Compound  Symmetry  Method  Result
PbTiO4  Cmmm  PBEsol  theoretical band gap 0.93 eV
Li2TaO2  C2/m  PBEsol  formation energy -1.71 eV/atom